Computed values

crystal, method, remark, conduction band offset of AgTaO₃ with respect to YScO₃ [eV]
YScO₃/AgTaO₃ heterojunction grown on SrTiO₃(001), a dielectric-dependent hybrid + spin-orbit coupling, this method failed a lab check: barrier for electrons, -2.860